Simulation summary

Calculations on the reaction [C2H6N]* + MoO2Cl2 → Cl* + [C2H6N]MoO2Cl at a full inhibitor layer of (dimethylamino)trimethylsilane (bound by SiMe3(NMe2) + F* → C2H6N* + SiC3H9F; 2.5 per nm²) on amorphous HfO₂ bearing 6.7 fluorine atoms per square nanometer (1.19 nm² cell) with HSE06-D3(BJ)//r²SCAN+rVV10 (remark: not checked against measurements; one patch of a glass that a learned potential made; the slab has a lower form) yield a reaction energy before product desorption, relative to the separated reactants of -0.41 eV and a reaction energy between isolated reactants and isolated products of -0.64 eV.